Relaxed structures from a DFT study of RuH adsorbed on Al/Ru-terminated RuAl(110)

They can include metastable forms and reference structures, such as a clean host or a free molecule. Learned potentials proposed many of the starting structures, and made any amorphous part.

A slab (Al32HRu33), relaxed in rev-vdW-DF2 with the first 32 atoms held:
66
Lattice="10.3674 0 0 -3.4558 9.7744 0 0 0 22.5" pbc="T T F"
Ru 0.864 1.222 6
Al 3.456 1.222 6
Ru 6.048 1.222 6
Al 8.639 1.222 6
Al 0 3.665 6
Ru 2.592 3.665 6
Al 5.184 3.665 6
Ru 7.776 3.665 6
Ru -0.864 6.109 6
Al 1.728 6.109 6
Ru 4.32 6.109 6
Al 6.912 6.109 6
Al -1.728 8.553 6
Ru 0.864 8.553 6
Al 3.456 8.553 6
Ru 6.048 8.553 6
Al 0 0 8.116
Ru 2.592 0 8.116
Al 5.184 0 8.116
Ru 7.776 0 8.116
Ru -0.864 2.444 8.116
Al 1.728 2.444 8.116
Ru 4.32 2.444 8.116
Al 6.912 2.444 8.116
Al -1.728 4.887 8.116
Ru 0.864 4.887 8.116
Al 3.456 4.887 8.116
Ru 6.048 4.887 8.116
Ru -2.592 7.331 8.116
Al 0 7.331 8.116
Ru 2.592 7.331 8.116
Al 5.184 7.331 8.116
Al 8.669 1.262 10.149
Al 1.699 6.068 10.149
Ru 0.876 1.22 10.205
Al 3.463 1.217 10.21
Al 0.002 3.664 10.234
Ru 2.598 3.654 10.205
Al 5.188 3.667 10.21
Ru 7.771 3.677 10.206
Ru -0.877 6.109 10.206
Ru 4.31 6.124 10.24
Al 6.908 6.111 10.203
Al -1.728 8.548 10.21
Al 3.456 8.552 10.181
Ru 6.03 8.557 10.24
Ru 6.064 1.203 10.273
Ru 0.887 8.543 10.273
Ru 2.522 0.037 12.299
Ru 7.81 0.054 12.309
Ru 9.465 2.398 12.309
Ru 4.261 2.497 12.299
Al 6.876 2.486 12.338
Ru 0.894 4.938 12.309
Al 3.478 4.898 12.344
Ru 6.08 4.898 12.303
Al -0.052 7.35 12.338
Ru 2.552 7.28 12.309
Ru 7.776 7.297 12.303
Al 6.909 9.75 12.344
Al 5.056 0.09 12.438
Al 1.669 2.486 12.356
Al -1.68 4.854 12.353
Al 5.21 7.312 12.383
Ru 3.181 8.746 14.025
H 1.912 9.644 14.547

A slab (Al32HRu33), relaxed in rev-vdW-DF2 with the first 32 atoms held:
66
Lattice="10.3674 0 0 -3.4558 9.7744 0 0 0 22.5" pbc="T T F"
Ru 0.864 1.222 6
Al 3.456 1.222 6
Ru 6.048 1.222 6
Al 8.639 1.222 6
Al 0 3.665 6
Ru 2.592 3.665 6
Al 5.184 3.665 6
Ru 7.776 3.665 6
Ru -0.864 6.109 6
Al 1.728 6.109 6
Ru 4.32 6.109 6
Al 6.912 6.109 6
Al -1.728 8.553 6
Ru 0.864 8.553 6
Al 3.456 8.553 6
Ru 6.048 8.553 6
Al 0 0 8.116
Ru 2.592 0 8.116
Al 5.184 0 8.116
Ru 7.776 0 8.116
Ru -0.864 2.444 8.116
Al 1.728 2.444 8.116
Ru 4.32 2.444 8.116
Al 6.912 2.444 8.116
Al -1.728 4.887 8.116
Ru 0.864 4.887 8.116
Al 3.456 4.887 8.116
Ru 6.048 4.887 8.116
Ru -2.592 7.331 8.116
Al 0 7.331 8.116
Ru 2.592 7.331 8.116
Al 5.184 7.331 8.116
Al -0.03 3.625 10.148
Al 3.484 8.594 10.148
Ru 0.868 1.21 10.206
Al 3.451 1.221 10.211
Ru 6.041 1.233 10.205
Al 8.638 1.223 10.233
Al 5.176 3.67 10.21
Ru 7.763 3.668 10.205
Ru -0.847 6.106 10.24
Al 1.727 6.109 10.18
Al 6.911 6.113 10.211
Ru 0.873 8.538 10.24
Al -1.725 8.55 10.202
Ru 6.06 8.553 10.206
Ru 2.575 3.684 10.273
Ru 4.296 6.118 10.273
Al 1.764 2.4 12.338
Ru 4.379 2.392 12.299
Ru -0.826 2.49 12.309
Ru 0.829 4.833 12.309
Ru 6.117 4.849 12.299
Al -1.727 4.913 12.344
Al 5.236 7.311 12.338
Ru -2.592 7.366 12.303
Ru 2.632 7.383 12.309
Ru 4.288 9.723 12.309
Ru -0.897 9.763 12.303
Al 1.704 9.765 12.344
Al 10.318 0.035 12.353
Al 6.972 2.401 12.357
Al 3.582 4.798 12.437
Al -0.026 7.349 12.385
Ru 2.002 5.916 14.024
H 3.27 5.019 14.548

A slab (Al32HRu33), relaxed in rev-vdW-DF2 with the first 32 atoms held:
66
Lattice="10.3674 0 0 -3.4558 9.7744 0 0 0 22.5" pbc="T T F"
Ru 0.864 1.222 6
Al 3.456 1.222 6
Ru 6.048 1.222 6
Al 8.639 1.222 6
Al 0 3.665 6
Ru 2.592 3.665 6
Al 5.184 3.665 6
Ru 7.776 3.665 6
Ru -0.864 6.109 6
Al 1.728 6.109 6
Ru 4.32 6.109 6
Al 6.912 6.109 6
Al -1.728 8.553 6
Ru 0.864 8.553 6
Al 3.456 8.553 6
Ru 6.048 8.553 6
Al 0 0 8.116
Ru 2.592 0 8.116
Al 5.184 0 8.116
Ru 7.776 0 8.116
Ru -0.864 2.444 8.116
Al 1.728 2.444 8.116
Ru 4.32 2.444 8.116
Al 6.912 2.444 8.116
Al -1.728 4.887 8.116
Ru 0.864 4.887 8.116
Al 3.456 4.887 8.116
Ru 6.048 4.887 8.116
Ru -2.592 7.331 8.116
Al 0 7.331 8.116
Ru 2.592 7.331 8.116
Al 5.184 7.331 8.116
Al 8.668 1.264 10.148
Al 1.698 6.069 10.148
Ru 0.876 1.222 10.206
Al 3.459 1.22 10.203
Ru 6.057 1.207 10.24
Al -0.002 3.667 10.234
Ru 2.596 3.654 10.206
Al 5.179 3.665 10.211
Ru 7.769 3.677 10.205
Ru -0.877 6.112 10.205
Al 6.904 6.115 10.21
Ru 0.881 8.549 10.24
Al -1.729 8.557 10.211
Al 3.455 8.553 10.18
Ru 4.302 6.128 10.273
Ru 6.024 8.563 10.273
Ru 2.59 0.035 12.303
Ru 7.814 0.052 12.309
Ru 4.286 2.433 12.303
Al 6.887 2.435 12.344
Ru 9.472 2.393 12.31
Al 3.49 4.845 12.338
Ru 6.106 4.835 12.299
Ru 0.901 4.934 12.31
Ru -2.524 7.294 12.299
Ru 2.556 7.277 12.309
Al 0 7.357 12.344
Al -3.405 9.756 12.338
Al 5.156 0.02 12.384
Al 1.678 2.478 12.352
Al -1.67 4.846 12.356
Al 5.31 7.242 12.437
Ru 3.728 8.36 14.025
H 4.997 7.463 14.549

A slab (Al32HRu33), relaxed in rev-vdW-DF2 with the first 32 atoms held:
66
Lattice="10.3674 0 0 -3.4558 9.7744 0 0 0 22.5" pbc="T T F"
Ru 0.864 1.222 6
Al 3.456 1.222 6
Ru 6.048 1.222 6
Al 8.639 1.222 6
Al 0 3.665 6
Ru 2.592 3.665 6
Al 5.184 3.665 6
Ru 7.776 3.665 6
Ru -0.864 6.109 6
Al 1.728 6.109 6
Ru 4.32 6.109 6
Al 6.912 6.109 6
Al -1.728 8.553 6
Ru 0.864 8.553 6
Al 3.456 8.553 6
Ru 6.048 8.553 6
Al 0 0 8.116
Ru 2.592 0 8.116
Al 5.184 0 8.116
Ru 7.776 0 8.116
Ru -0.864 2.444 8.116
Al 1.728 2.444 8.116
Ru 4.32 2.444 8.116
Al 6.912 2.444 8.116
Al -1.728 4.887 8.116
Ru 0.864 4.887 8.116
Al 3.456 4.887 8.116
Ru 6.048 4.887 8.116
Ru -2.592 7.331 8.116
Al 0 7.331 8.116
Ru 2.592 7.331 8.116
Al 5.184 7.331 8.116
Ru 0.854 1.228 10.209
Al 3.452 1.216 10.23
Ru 6.044 1.222 10.214
Al 8.634 1.22 10.21
Al 0.003 3.664 10.204
Ru 2.588 3.661 10.206
Al 5.179 3.657 10.198
Ru 7.775 3.678 10.228
Ru -0.883 6.108 10.233
Al 1.72 6.1 10.207
Ru 4.323 6.103 10.237
Al 6.9 6.103 10.187
Ru 0.871 8.546 10.21
Al -1.705 8.586 10.155
Al 3.458 8.557 10.205
Ru 6.063 8.536 10.259
Ru 7.705 0.063 12.301
Ru -0.847 2.448 12.296
Al 1.755 2.404 12.349
Ru 4.321 2.476 12.297
Ru 0.873 4.853 12.303
Al 3.442 4.912 12.33
Ru -2.573 7.356 12.329
Ru 2.501 7.367 12.286
Ru -0.917 9.719 12.304
Al 5.115 0.039 12.367
Al 10.314 0.013 12.352
Al 6.914 2.493 12.353
Al -1.695 4.864 12.365
Ru 6.065 4.915 12.388
Al -0.016 7.293 12.357
Al 5.003 7.425 12.369
Ru 6.514 6.676 14.107
H 6.233 4.928 14.168
